HSE06 run on Sc6Si2C [Fm-3m, no. 225] (remark: doubtful: it includes the strain energy of another functional's geometry) finished: formation energy from the elements = -0.58 eV atom⁻¹
r2SCAN run on Ni6Zn2C [Fm-3m] finished: formation energy from the elements = -0.18 eV atom⁻¹
MACE-MPA-0 (machine-learned potential) run on Ge2Te2S [Cmc21, no. 36] finished: formation energy from the elements = -0.14 eV atom⁻¹
PBEsol run on GaV4GeC2 [P-6m2, no. 187] finished: formation energy from the elements = -0.59 eV atom⁻¹
mBEEF run on InTl7Te4 [P3m1, no. 156] (remark: doubtful: it includes the strain energy of another functional's geometry) finished: formation energy from the elements = -0.31 eV atom⁻¹
OFR2 run on Pt5Rh2 [C2/m, no. 12] (remark: doubtful: it includes the strain energy of another functional's geometry) finished: formation energy from the elements = -0.01 eV atom⁻¹
LDA run on InAlBSb3 [Cm] (remark: doubtful: it includes the strain energy of another functional's geometry) finished: formation energy from the elements = 0.15 eV atom⁻¹
PET-OMat-S (machine-learned potential) run on Al4Cu2Ni3Pt [P3m1, no. 156] finished: formation energy from the elements = -0.45 eV atom⁻¹
MS-B86bl run on Rh5IrV2 [Amm2, no. 38] finished: formation energy from the elements = -0.47 eV atom⁻¹
r2SCAN+rVV10 run on calcium wolframate [I41/amd, no. 141] finished: formation energy from the elements = -2.84 eV atom⁻¹ [experimental value: CaWO4 (scheelite, I41/a): formation enthalpy = -1684 kJ/mol (298 K)]
r2SCAN+rVV10 run on ordered Ti2MnRh2AuAl0.5Ga1.5 [Fmm2, no. 42] finished: formation energy from the elements = -0.64 eV atom⁻¹
r2SCAN+D3(BJ) run on Sb2Te3Se2 [Cm, no. 8] finished: formation energy from the elements = 0.00 eV atom⁻¹
r2SCAN+D3(BJ) run on diarsenic trioxide [P21, no. 4], 2D form, 1L nanosheet finished: formation energy from the elements = -1.21 eV atom⁻¹
PET-OMAD-S (machine-learned potential) run on ordered Cd0.5Hg0.5S0.5Se0.5 [Pmn21, no. 31] finished: formation energy from the elements = -0.38 eV atom⁻¹
r2SCAN run on ordered Ba0.5Sr0.5AuSn [Imm2, no. 44] (remark: doubtful: it includes the strain energy of another functional's geometry) finished: formation energy from the elements = -0.74 eV atom⁻¹
HSE06 run on Ba2Pd6SiAs [R-3m] (remark: doubtful: it includes the strain energy of another functional's geometry) finished: formation energy from the elements = -0.87 eV atom⁻¹
PBEsol run on PdRh4Ta5 [P4/mmm, no. 123] finished: formation energy from the elements = -0.45 eV atom⁻¹
PBEsol run on Cu9Ag [P4/m, no. 83] finished: formation energy from the elements = 0.04 eV atom⁻¹
MS0 run on Ni2PtSi3 [R3m, no. 160] (remark: doubtful: it includes the strain energy of another functional's geometry) finished: formation energy from the elements = -0.26 eV atom⁻¹
LDA run on ZrCl2Br2 [P2/c] (remark: doubtful: it includes the strain energy of another functional's geometry) finished: formation energy from the elements = -1.88 eV atom⁻¹
PBEsol run on PtNiCo6Fe6 [Amm2, no. 38] finished: formation energy from the elements = 0.01 eV atom⁻¹
rVV10 run on Sc2PTe2 [R-3m, no. 166] finished: formation energy from the elements = -1.11 eV atom⁻¹
HSE06 run on PtTi2Ge2 [P4/mbm, no. 127] finished: formation energy from the elements = -0.74 eV atom⁻¹
MACE-MPA-0 (machine-learned potential) run on SnZrCa2P2N2 [P2/m, no. 10] finished: formation energy from the elements = -0.61 eV atom⁻¹